Q: What does HSE06 give for Ni on Si's site near the interface of pseudomorphic Si0.75Ge0.25 on Si(001) (depth 2.1 Å in Si0.75Ge0.25 from interface 1, 4 Si nearest neighbours) (remark: one site in one model)?
A: The E_T,vert(-1→-2) − E_V(Si0.75Ge0.25) is 0.90 eV, the Franck-Condon shift in the final state of the -1 → -2 charge transition is 0.12 eV, the E_T,vert(-2→-1) − E_V(Si0.75Ge0.25) is 0.66 eV, the Franck-Condon shift in the final state of the -2 → -1 charge transition is 0.13 eV and the 1D configuration coordinate offset ΔQ, charge states -1/-2 is 1.7 amu^½ Å.